| Compound | Space group | System | Functional | Specific surface energy [J/m^2] |
|---|---|---|---|---|
| GaAlNP | Pmc21 | (110) surface, 15.2 Å film | r2SCAN+D3(BJ)-ATM | 0.92 |